Simulation summary

With r²SCAN, static, by perturbation theory, we obtain for HgZn3Te4 (space group Pmn21) a maximum co-polarised NLO coefficient d in the static limit of 102.74 pm/V and a powder average of the second-order non-linear coefficient d at zero frequency of 49.47 pm/V.

Calculations on Nb3TeIBr3Cl3 (space group P3m1) with r²SCAN, static, by perturbation theory yield a maximum co-polarised NLO coefficient d in the static limit of 273.18 pm/V and a powder average of the second-order non-linear coefficient d at zero frequency of 115.31 pm/V.

With r²SCAN, static, by perturbation theory, we obtain for Si2As2O7 (space group C2) a maximum co-polarised NLO coefficient d in the static limit of 2.31 pm/V and a powder average of the second-order non-linear coefficient d at zero frequency of 1.30 pm/V.

With r²SCAN, static, by perturbation theory, we obtain for TaNbO2I4 (space group P1) a maximum co-polarised NLO coefficient d in the static limit of 25.47 pm/V and a powder average of the second-order non-linear coefficient d at zero frequency of 14.77 pm/V.

Calculations on LiHgAsS4 (space group I-4) with r²SCAN, static, by perturbation theory yield a maximum co-polarised NLO coefficient d in the static limit of 53.64 pm/V and a powder average of the second-order non-linear coefficient d at zero frequency of 39.26 pm/V.

With the static χ⁽²⁾, static, by perturbation theory, we obtain for BONH2 (space group P21/c) a maximum co-polarised NLO coefficient d in the static limit of 0.00 pm/V and a powder average of the second-order non-linear coefficient d at zero frequency of 0.00 pm/V.

Calculations on BP7O10N6 (space group P1) with r²SCAN, static, by perturbation theory yield a maximum co-polarised NLO coefficient d in the static limit of 2.65 pm/V and a powder average of the second-order non-linear coefficient d at zero frequency of 1.66 pm/V.

With r²SCAN, static, by perturbation theory, we obtain for sinoite (Si2ON2) a maximum co-polarised NLO coefficient d in the static limit of 0.97 pm/V and a powder average of the second-order non-linear coefficient d at zero frequency of 0.69 pm/V.

Calculations on Be2(BO3)(OH)·H2O (space group P1) with r²SCAN, static, by perturbation theory yield a maximum co-polarised NLO coefficient d in the static limit of 1.33 pm/V and a powder average of the second-order non-linear coefficient d at zero frequency of 0.65 pm/V.

Calculations on Mg(XeF2)2(AsF6)2 (space group Pbam) with the static χ⁽²⁾, static, by perturbation theory yield a maximum co-polarised NLO coefficient d in the static limit of 0.00 pm/V and a powder average of the second-order non-linear coefficient d at zero frequency of 0.00 pm/V.

With r²SCAN, static, by perturbation theory, we obtain for defect chalcopyrite HgGa2S4 a maximum co-polarised NLO coefficient d in the static limit of 28.84 pm/V and a powder average of the second-order non-linear coefficient d at zero frequency of 21.11 pm/V.

With r²SCAN, static, by perturbation theory, we obtain for CsTiBO4 (space group F-43m) a maximum co-polarised NLO coefficient d in the static limit of 6.75 pm/V and a powder average of the second-order non-linear coefficient d at zero frequency of 4.94 pm/V.

Calculations on La4Be5B11O27F (space group P1) with r²SCAN, static, by perturbation theory yield a maximum co-polarised NLO coefficient d in the static limit of 2.12 pm/V and a powder average of the second-order non-linear coefficient d at zero frequency of 1.35 pm/V.

Calculations on Cs2CdTiO4 (space group I-4) with r²SCAN, static, by perturbation theory yield a maximum co-polarised NLO coefficient d in the static limit of 6.12 pm/V and a powder average of the second-order non-linear coefficient d at zero frequency of 4.48 pm/V.

Calculations on InPSe2S2 (space group P1) with r²SCAN, static, by perturbation theory yield a maximum co-polarised NLO coefficient d in the static limit of 82.97 pm/V and a powder average of the second-order non-linear coefficient d at zero frequency of 42.12 pm/V.

With r²SCAN, static, by perturbation theory, we obtain for YBO3 (space group R32) a maximum co-polarised NLO coefficient d in the static limit of 4.27 pm/V and a powder average of the second-order non-linear coefficient d at zero frequency of 2.95 pm/V.

With the static χ⁽²⁾, static, by perturbation theory, we obtain for C4H11NBr2 (space group Pnma) a maximum co-polarised NLO coefficient d in the static limit of 0.00 pm/V and a powder average of the second-order non-linear coefficient d at zero frequency of 0.00 pm/V.

With r²SCAN, static, by perturbation theory, we obtain for SiAsPS6 (space group Cc) a maximum co-polarised NLO coefficient d in the static limit of 30.60 pm/V and a powder average of the second-order non-linear coefficient d at zero frequency of 16.32 pm/V.

Calculations on BPON2 (space group Cc) with r²SCAN, static, by perturbation theory yield a maximum co-polarised NLO coefficient d in the static limit of 2.78 pm/V and a powder average of the second-order non-linear coefficient d at zero frequency of 1.79 pm/V.

Calculations on 10H-ZnS (space group P63mc) with r²SCAN, static, by perturbation theory yield a maximum co-polarised NLO coefficient d in the static limit of 11.52 pm/V and a powder average of the second-order non-linear coefficient d at zero frequency of 6.08 pm/V.

Calculations on Zn2GeSe4 (space group I-42m) with r²SCAN, static, by perturbation theory yield a maximum co-polarised NLO coefficient d in the static limit of 47.90 pm/V and a powder average of the second-order non-linear coefficient d at zero frequency of 35.06 pm/V.

Calculations on Cs4Te3SeS2 (space group Pm) with r²SCAN, static, by perturbation theory yield a maximum co-polarised NLO coefficient d in the static limit of 174.14 pm/V and a powder average of the second-order non-linear coefficient d at zero frequency of 78.15 pm/V.

Calculations on Li2WSe4 (space group I-4) with r²SCAN, static, by perturbation theory yield a maximum co-polarised NLO coefficient d in the static limit of 32.96 pm/V and a powder average of the second-order non-linear coefficient d at zero frequency of 24.12 pm/V.

Calculations on Na4Zn3V3O12Cl (space group P63) with r²SCAN, static, by perturbation theory yield a maximum co-polarised NLO coefficient d in the static limit of 2.41 pm/V and a powder average of the second-order non-linear coefficient d at zero frequency of 1.35 pm/V.